Within SOGGA, Ca4TeO3 (Pm-3m) is found to have a hole mass (harmonic mean over directions) of 0.439 m_e, a shear modulus (Hill average) of 47.36 GPa, a Young's modulus (Hill average) of 115.3 GPa, a highest zone-centre vibration of the computed cell of 419.6 cm⁻¹, a Poisson's ratio (Hill average) of 0.217 and a longitudinal speed of sound in a polycrystal of 6.002 km/s. Within AM05, Na2TaNbO6 (Imm2) (remark: doubtful) is found to have a hole mass (harmonic mean over directions) of 1.641 m_e. Within LDA+U, Cu6TaVTe8 (P-4m2) is found to have a hole mass (harmonic mean over directions) of 0.373 m_e. SrCdF4 (Cmc2_1) was studied in PBEsol (remark: doubtful), where its hole mass (harmonic mean over directions) equals 3.576 m_e. Within LDA, Mg3Y2O6 (R3m) (remark: doubtful) is found to have a hole mass (harmonic mean over directions) of 2.401 m_e. Li4CaAs2 (R-3m) was studied in PBEsol, where its hole mass (harmonic mean over directions) equals 0.321 m_e, its shear modulus (Hill average) equals 36.02 GPa, its Young's modulus (Hill average) equals 83.87 GPa, its elastic constant C11 equals 103.2 GPa and its elastic constant C12 equals 18.90 GPa. Within LDA, KLiMg2Bi2 (P4mm) (remark: doubtful) is found to have a hole mass (harmonic mean over directions) of 0.341 m_e. Li6AsSb (P-6m2) was studied in PBEsol, where its hole mass (harmonic mean over directions) equals 0.408 m_e, its shear modulus (Hill average) equals 26.92 GPa, its Young's modulus (Hill average) equals 63.31 GPa, its elastic constant C11 equals 80.68 GPa and its elastic constant C12 equals 19.30 GPa. AgScSiSe4 (I-4) was studied in MS1, where its hole mass (harmonic mean over directions) equals 1.700 m_e. Within r2SCAN+D3(BJ), SbAsTe3 (Cm) (remark: doubtful) is found to have a hole mass (harmonic mean over directions) of 0.365 m_e. CsRb2SbF6 (R3) was studied in PBEsol+D3 (remark: doubtful), where its hole mass (harmonic mean over directions) equals 3.617 m_e. SnSeS4 (P2/m) was studied in rVV10 (remark: doubtful), where its hole mass (harmonic mean over directions) equals 0.561 m_e.